Within r2SCAN+rVV10, Ho-doped polar orthorhombic ZrO₂ (Pca2₁) with Ho on 18.8% of cation sites and charge-compensating vacancies on 4.69% of O sites (zero stress, one Zr₂₆Ho₆O₆₁ special quasirandom structure (SQS)) (remark: not checked against measurements; the polar phase is strongly distorted; a more distorted form of the stress-free polar phase is lower) is found to have a bulk modulus K (VRH) of 197 GPa and a G_VRH of 81 GPa.